{"compound": "Mg2HgZn2Te5", "space_group": "I-4m2", "system": "at 1.5 GPa", "method": "DFT (PBEsol)", "lowest optical-branch frequency at the BZ center (negative for an imaginary mode) [cm-1]": 24.42}